Compound  Symmetry  System  Theory  Remark  Result
Ti2Tl  I4/mmm, No. 139  -  MS1  -  density of states within about 0.2 eV of the Fermi level 0.752 states/eV per atom; mean Fermi velocity 3.046 10⁵ m/s
Sr2Au2NiO2Se2  I4/mmm  -  AM05  -  density of states within about 0.2 eV of the Fermi level 0.607 states/eV per atom; spin polarisation near the Fermi level -43.87 %
Cu2CdGeSeSTe2  Cm  -  rev-vdW-DF2  -  density of states within about 0.2 eV of the Fermi level 0.114 states/eV per atom
Ta4GeC2P  P-6m2, No. 187  -  HSE06  -  density of states within about 0.2 eV of the Fermi level 0.190 states/eV per atom
Ru2FePd5  I4/mmm  -  WC  not the ground state  density of states within about 0.2 eV of the Fermi level 1.305 states/eV per atom; spin polarisation near the Fermi level -4.61 %; largest spin moment on one atom 3.246 μB
Sr2Fe2OS2Cl2  I4/mmm, No. 139  +2% strain along [001], no Poisson relaxation  r2SCAN  -  density of states within about 0.2 eV of the Fermi level 0.316 states/eV per atom; spin polarisation near the Fermi level -99.97 %; largest spin moment on one atom 3.507 μB; energy relative to the unstrained cell 2.236 meV/atom; uniaxial stress, positive in tension 1.815 GPa
LaMgPtGe2  I-4m2, No. 119  same cell size and shape as SrMgPtGe2  PBEsol  -  density of states within about 0.2 eV of the Fermi level 0.262 states/eV per atom; Drude plasma energy (mean over directions) 3.712 eV; Drude plasma energy (in the basal plane) 3.873 eV; Drude plasma energy (along c) 3.368 eV; resistivity times mean free path, ρλ (mean over directions) 23.24 10⁻¹⁶ Ω m²; resistivity times mean free path, ρλ (in the basal plane) 22.80 10⁻¹⁶ Ω m²
VW2  C2/m, No. 12  -  HSE06  -  density of states within about 0.2 eV of the Fermi level 0.442 states/eV per atom
YB  R-3m  -  PBEsol  -  density of states within about 0.2 eV of the Fermi level 0.767 states/eV per atom; mean Fermi velocity 3.416 10⁵ m/s; Drude plasma energy (mean over directions) 4.268 eV; Drude plasma energy (in the basal plane) 4.800 eV; Drude plasma energy (along c) 2.927 eV; resistivity times mean free path, ρλ (mean over directions) 10.85 10⁻¹⁶ Ω m²
CuAuSn  R-3m, No. 166  same cell size and shape as CuInSn  WC  -  density of states within about 0.2 eV of the Fermi level 0.395 states/eV per atom
SiSTe  R-3m  +1.5% biaxial strain in the (0001) plane  r2SCAN+rVV10  -  density of states within about 0.2 eV of the Fermi level 0.328 states/eV per atom; energy relative to the unstrained cell 5.095 meV/atom; mean in-plane stress, positive in tension 2.392 GPa
Mg5Pd  P-62m, No. 189  -  PBEsol  -  density of states within about 0.2 eV of the Fermi level 0.376 states/eV per atom
Ti2NiB2  P4/mbm, No. 127  -  LDA  -  density of states within about 0.2 eV of the Fermi level 0.655 states/eV per atom
WGe  P213  -4.5% uniaxial strain along [111]  HSEsol  -  density of states within about 0.2 eV of the Fermi level 0.465 states/eV per atom; energy relative to the unstrained cell 35.54 meV/atom; uniaxial stress, positive in tension -17.14 GPa
Hf2Al  I4/mmm, No. 139  -  LDA  -  density of states within about 0.2 eV of the Fermi level 0.502 states/eV per atom; mean Fermi velocity 5.042 10⁵ m/s; shear modulus (Hill average) 40.77 GPa; Young's modulus (Hill average) 110.2 GPa; elastic constant C11 158.6 GPa; elastic constant C12 88.66 GPa
Rh2ZnSi2  P4/mbm, No. 127  -  PBEsol  -  density of states within about 0.2 eV of the Fermi level 0.406 states/eV per atom
ZrZnIn2  P4/mmm, No. 123  -  HSE06  -  density of states within about 0.2 eV of the Fermi level 0.217 states/eV per atom; mean Fermi velocity 9.914 10⁵ m/s; shear modulus (Hill average) 57.00 GPa; Young's modulus (Hill average) 141.8 GPa; elastic constant C11 166.0 GPa; elastic constant C12 50.21 GPa
ordered RhSn1.5Si0.5  Fmm2, No. 42  -  r2SCAN  -  density of states within about 0.2 eV of the Fermi level 0.362 states/eV per atom
HfTaNbAu  F-43m  -  LDA  -  density of states within about 0.2 eV of the Fermi level 0.835 states/eV per atom; mean Fermi velocity 3.423 10⁵ m/s
IrNiCuAl3  P4mm, No. 99  -  WC  -  density of states within about 0.2 eV of the Fermi level 0.235 states/eV per atom
ordered Ti0.2Zr0.8  R-3m, No. 166  -  r2SCAN  -  density of states within about 0.2 eV of the Fermi level 1.905 states/eV per atom
Ni2Co3Pd  P-6m2, No. 187  -0.5% equibiaxial strain in (11-20)  optB88-vdW  -  density of states within about 0.2 eV of the Fermi level 1.104 states/eV per atom; spin polarisation near the Fermi level -71.37 %; largest spin moment on one atom 1.749 μB
TaPt5  C2/m, No. 12  -  r2SCAN  -  density of states within about 0.2 eV of the Fermi level 0.617 states/eV per atom
MgZr3N  Pmmm, No. 47  at 4 gigapascals  r2SCAN  -  density of states within about 0.2 eV of the Fermi level 0.514 states/eV per atom